Computed values

formula	symmetry	system	functional	remark	E_form [eV]
gamma-GaSe	R3m	neutral Ga-on-Se antisite (site 1 of 2), 52-atom cell, Se-rich	PBE+D4	-	4.19
ordered Si0.5Ge0.5	No. 160	neutral germanium antisite on the silicon site (next to 1 Ge and 3 Si), under +2.4% of biaxial strain in the (0001) plane ({111} on the underlying cubic axes), 32-atom cell, Si-rich	PET-OMAD-S (machine-learned potential)	-	-0.11
Nb3Ir	No. 223	neutral vacant iridium site, 32-atom cell, Ir-rich	GGA-PBEsol	-	5.26
GeSi4	R3m	neutral Si-on-Ge antisite (site 2 of 2), 40-atom cell, Si-rich	PET-OMat-S (machine-learned potential)	-	0.00
ordered Ga1.5Al0.5O3	No. 146	neutral vacant aluminum site, 40-atom cell, from the pure elements	SevenNet-0 (machine-learned potential)	-	11.75
magnesium metavanadate	No. 12	neutral vacant oxygen site (3-fold site), 27-atom cell, from the pure elements	r²SCAN	-	4.47
ordered Sn0.75Ge0.25O2	No. 47	neutral vacant oxygen site (site 1 of 4), 24-atom cell, from the pure elements	GGA-PBEsol	-	4.12
InGa3Sb4	Amm2	neutral Ga interstitial, 32-atom cell, from the pure elements	GGA-PBE	doubtful	1.13
TiNbAl6	No. 65	neutral aluminum antisite on the titanium site, 32-atom cell, from the pure elements	GGA-PBEsol	-	2.54
ordered Cd0.5Zn0.5S	No. 160	neutral vacant cadmium site, 28-atom cell, from the pure elements	GGA-PBEsol	-	3.62
RuCuAl4	I422	neutral Cu vacancy, 24-atom cell, from the pure elements	GGA-PBEsol	-	1.17
InGaAsSb	No. 25	neutral antimony antisite on the arsenic site, 32-atom cell, from the pure elements	DFT-LDA	doubtful: it includes the strain energy of another functional's geometry	0.13
TaMoN2	No. 156	neutral hydrogen at an interstitial site, 32-atom cell, from the pure elements	GGA-PBEsol	-	1.78
Mg2CdHgTe4	No. 6	neutral tellurium antisite on the mercury site, 32-atom cell, from the pure elements	WC	doubtful: it includes the strain energy of another functional's geometry	1.66
IrPtSi2	No. 11	neutral carbon at an interstitial site, 32-atom cell, from the pure elements	GGA-PBE	-	3.62
Mo4GaSe4S4	Cm	neutral Ga interstitial, 26-atom cell, from the pure elements	PET-OMat-S (machine-learned potential)	-	2.12